bare Ru(0001), reaction Ru(EtCp)2 → C14H17Ru* + H* (by C-H scission; Ru(EtCp)2 = bis(ethylcyclopentadienyl)ruthenium) at a full inhibitor layer of FC6H4NH2 (bound by FC6H4NH2 → C6H5NF* + ½ H2; 2.5 per nm²), less one molecule per cell,, 1.57 nm² cell, gas at 10 Pa / transition-state theory on rev-vdW-DF2//r2SCAN+rVV10 (remark: not checked against measurements; with estimated vibrations) / Arrhenius E_a of the reaction from the adsorbed state at 250 °C: 0.37 eV / log10 of the rate constant from the adsorbed state in s⁻¹ at 250 °C: 9.3 / log10 of the back-reaction rate constant in s⁻¹ at 250 °C: 7.5 / log10 of the reactive sticking coefficient at 250 °C: -1.7
amorphous HfO2 surface with an OH density of 6.7 nm⁻², reaction O-H* + HfCp(NMe2)3 → O-Hf(C5H5)(NMe2)2* + HNMe2 (HfCp(NMe2)3 = (cyclopentadienyl)tris(dimethylamido)hafnium) at a full inhibitor layer of 1,2,4-triazole (bound by triazole + OH* → C2H2N3* + H2O; 4.2 per nm²), less one molecule per cell,, in-plane cell area 1.19 nm², pressure of the gas 10 Pa / transition-state theory on rev-vdW-DF2//r2SCAN+rVV10 (remark: not checked against measurements; a surface atom is drawn up, over an unknown barrier; from a constrained structure, not a true saddle; one patch of a glass that a learned potential made; the top may be a constrained point on the way into the layer; with estimated vibrations) / Arrhenius E_a of the reaction from the adsorbed state at 250 °C: 1.28 eV / log10 of the rate constant from the adsorbed state in s⁻¹ at 250 °C: -3.1 / log10 of the back-reaction rate constant in s⁻¹ at 250 °C: 2.5 / log10 of the reactive sticking coefficient at 250 °C: -14.9
TiN(111) ending in a complete oxygen layer at the would-be nitrogen sites, with every third O atom bonded to H, reaction C5H13O3Si* + H2 → C5H14O3Si + H* at a full inhibitor layer of trimethoxy(propyl)silane (bound by Si(nPr)(OMe)3 + H* → SiC5H13O2* + CH4O; 1.8 per nm²), in-plane cell area 1.62 nm², pressure of the gas 10 Pa / transition-state theory on r2SCAN+rVV10 (remark: this method missed its lab check on layers' densities and losses) / Arrhenius E_a of the reaction from the adsorbed state at 250 °C: 2.52 eV / log₁₀ of the Arrhenius prefactor for the surface reaction starting from the adsorbed state, in s⁻¹, at 250 °C: 10.6 / log10 of the rate constant from the adsorbed state in s⁻¹ at 250 °C: -13.7 / log10 of the back-reaction rate constant in s⁻¹ at 250 °C: 1.9 / Arrhenius desorption energy E_des of the gaseous product, T = 250 °C: 1.15 eV / log₁₀ of the Arrhenius prefactor for desorption of the gaseous reaction product, in s⁻¹, at 250 °C: 19.6
amorphous SiO2 surface with an OH density of 4.1 nm⁻², reaction [C2H3O2]* + Mo(MeCp)(CO)2(NO) → [C2H3O2]Mo(MeCp)(CO)(NO)* + CO (Mo(MeCp)(CO)2(NO) = dicarbonyl(methylcyclopentadienyl)(nitrosyl)molybdenum) at a full inhibitor layer of acetic acid (bound by AcOH + OH* → C2H3O2* + H2O; 3.4 per nm²), in-plane cell area 1.45 nm², pressure of the gas 10 Pa / transition-state theory on rev-vdW-DF2//r2SCAN+rVV10 (remark: not checked against measurements; from a constrained structure, not a true saddle; one patch of a glass that a learned potential made; the slab has a lower form; with estimated vibrations) / Arrhenius E_a of the reaction from the adsorbed state at 250 °C: 1.56 eV / log10 of the rate constant from the adsorbed state in s⁻¹ at 250 °C: -2.1 / log10 of the back-reaction rate constant in s⁻¹ at 250 °C: 11.8 / log10 of the reactive sticking coefficient at 250 °C: -15.1
clean Cu(111) surface, reaction Ru(tmm)(CO)3 → Ru(tmm)(CO)2* + CO* (Ru(tmm)(CO)3 = tricarbonyl(trimethylenemethane)ruthenium) at a full inhibitor layer of (dimethylamino)dimethyl(octyl)silane (bound by SiMe2(nOct)(NMe2) → SiC12H28N* + ½ H2; 1.3 per nm²), less one molecule per cell,, in-plane cell area 1.48 nm², pressure of the gas 10 Pa / transition-state theory on r2SCAN+rVV10 (remark: not checked against measurements; with estimated vibrations) / Arrhenius E_a of the reaction from the adsorbed state at 250 °C: 0.42 eV / log₁₀ of the Arrhenius prefactor for the surface reaction starting from the adsorbed state, in s⁻¹, at 250 °C: 13.1 / log10 of the rate constant from the adsorbed state in s⁻¹ at 250 °C: 9.0 / log10 of the back-reaction rate constant in s⁻¹ at 250 °C: 5.0 / log10 of the forward rate per site in s⁻¹ at 250 °C, ignoring the reverse reaction: 4.2
a-Si3N4 slab terminated by NH2 (4.3 nm⁻²) and NH (4.3 nm⁻²), reaction N-H* + Ru(EtCp)2 → N-Ru(EtCp)* + EtCpH (Ru(EtCp)2 = bis(ethylcyclopentadienyl)ruthenium) at a full inhibitor layer of pinacolborane (bound by HBpin + H* → BC6H12O2* + H2; 1.7 per nm²), less one molecule per cell,, in-plane cell area 1.16 nm², pressure of the gas 10 Pa / transition-state theory on r2SCAN+rVV10 (remark: not checked against measurements; its edge-sharing tetrahedra may be unusually reactive; one patch of a glass that a learned potential made; the slab has a lower form; with estimated vibrations) / Arrhenius E_a of the reaction from the adsorbed state at 250 °C: 2.29 eV / log₁₀ of the Arrhenius prefactor for the surface reaction starting from the adsorbed state, in s⁻¹, at 250 °C: 12.9 / log10 of the rate constant from the adsorbed state in s⁻¹ at 250 °C: -9.2 / log10 of the back-reaction rate constant in s⁻¹ at 250 °C: 11.1 / Arrhenius desorption energy E_des of the gaseous product, T = 250 °C: 0.98 eV / log₁₀ of the Arrhenius prefactor for desorption of the gaseous reaction product, in s⁻¹, at 250 °C: 18.4
wurtzite CoO(0001) with 5.7 bridging OH per nm² (a model of cobalt's native oxide), reaction [C4H9O3P]H* + MoCl5 → [C4H9O3P]MoCl4* + HCl at a full inhibitor layer of butylphosphonic acid (bound by BuPO3H2 → PC4H10O3* + H*; 2.8 per nm²), 1.40 nm² cell, gas at 10 Pa / transition-state theory on optB88-vdW//r2SCAN+rVV10 (remark: not checked against measurements; an unconfirmed saddle; its electronic state is in doubt; this method nearly closes the oxide's gap; with estimated vibrations) / Arrhenius E_a of the reaction from the adsorbed state at 400 °C: 0.63 eV / log10 of the rate constant from the adsorbed state in s⁻¹ at 400 °C: 8.5 / log10 of the reactive sticking coefficient at 400 °C: 0.0
monoclinic ZrO2(-111), hydroxylated (4.5 bridging OH per nm²), reaction [C4H10O3P]H* + Hf(NMe2)4 → [C4H10O3P]Hf(NMe2)3* + HNMe2 (Hf(NMe2)4 = tetrakis(dimethylamido)hafnium) at a full inhibitor layer of butylphosphonic acid (bound by BuPO3H2 + OH* → PC4H10O3* + H2O; 4.5 per nm²), less one molecule per cell,, in-plane cell area 1.33 nm², pressure of the gas 10 Pa / transition-state theory on optB88-vdW//r2SCAN+rVV10 (remark: not checked against measurements; the reference layer relaxed to a lower form; the top may be a constrained point on the way into the layer; with estimated vibrations) / Arrhenius E_a of the reaction from the adsorbed state at 250 °C: 0.12 eV / log10 of the rate constant from the adsorbed state in s⁻¹ at 250 °C: 10.0 / log10 of the reactive sticking coefficient at 250 °C: -0.1
clean Co(0001) surface, reaction C2H3O2* + H2 → AcOH + H* at a full inhibitor layer of acetic acid (bound by AcOH → C2H3O2* + ½ H2; 6.8 per nm²), in-plane cell area 1.47 nm², pressure of the gas 10 Pa / transition-state theory on rev-vdW-DF2//r2SCAN+rVV10 (remark: r2SCAN+rVV10 missed its lab check on layers' densities and losses; includes a rearrangement of the surface) / Arrhenius E_a of the reaction from the adsorbed state at 250 °C: 0.10 eV / log10 of the rate constant from the adsorbed state in s⁻¹ at 250 °C: 12.1
clean Ir(111) surface, reaction Ru(EtCp)2 → Ru(EtCp)* + EtCp* (Ru(EtCp)2 = bis(ethylcyclopentadienyl)ruthenium), in-plane cell area 1.02 nm², pressure of the gas 10 Pa / transition-state theory on rev-vdW-DF2//r2SCAN+rVV10 (remark: this method missed its lab check on sticking probabilities; a higher saddle may lie on the way; crowded by its periodic images; the adsorbed molecule has a nearly broken bond) / Arrhenius E_a of the reaction from the adsorbed state at 250 °C: 0.54 eV / log10 of the rate constant from the adsorbed state in s⁻¹ at 250 °C: 8.6
Si(100)-(2×1), with one H on each dimer atom, carrying the product of Mo(MeCp)(CO)2(NO) → Mo(MeCp)(CO)(NO)* + CO, reaction MoH(MeCp)(CO)(NO)* + H2 → MoH2(CO)(NO)* + MeCpH, in-plane cell area 1.18 nm², pressure of the gas 10 Pa / transition-state theory on HSE06-D3(BJ)//r2SCAN+rVV10 (remark: not checked against measurements; a lower path may exist) / Arrhenius E_a of the reaction from the adsorbed state at 250 °C: 1.55 eV / log10 of the rate constant from the adsorbed state in s⁻¹ at 250 °C: -5.9 / log10 of the forward rate per site in s⁻¹ at 250 °C, ignoring the reverse reaction: -12.7
clean W(110) surface, reaction Hf(MeCp)2Me2 → C14H19Hf* + H* (by C-H scission; Hf(MeCp)2Me2 = dimethylbis(methylcyclopentadienyl)hafnium) at a full inhibitor layer of bis(dimethylamino)dimethylsilane (bound by SiMe2(NMe2)2 → SiC4H12N* + C2H6N*; 1.3 per nm²), less one molecule per cell,, in-plane cell area 1.48 nm², pressure of the gas 10 Pa / transition-state theory on rev-vdW-DF2//r2SCAN+rVV10 (remark: not checked against measurements; a higher saddle may lie on the way; with estimated vibrations) / Arrhenius E_a of the reaction from the adsorbed state at 250 °C: 0.23 eV / log10 of the rate constant from the adsorbed state in s⁻¹ at 250 °C: 10.9 / log10 of the back-reaction rate constant in s⁻¹ at 250 °C: 3.8 / log10 of the reactive sticking coefficient at 250 °C: 0.0
OH-terminated a-MoO3 (4.1 OH/nm²) as a model for molybdenum native oxide, reaction O-H* + MoCl5 → O-MoCl4* + HCl at a full inhibitor layer of acetic acid (bound by AcOH + OH* → C2H3O2* + H2O; 4.1 per nm²), less one molecule per cell,, in-plane cell area 1.46 nm², pressure of the gas 10 Pa / transition-state theory on rev-vdW-DF2//r2SCAN+rVV10 (remark: not checked against measurements; from a constrained structure, not a true saddle; one patch of a glass that a learned potential made; the products lie above the transition state; the reference layer relaxed to a lower form; with estimated vibrations) / Arrhenius E_a of the reaction from the adsorbed state at 400 °C: 0.46 eV / log10 of the rate constant from the adsorbed state in s⁻¹ at 400 °C: 9.8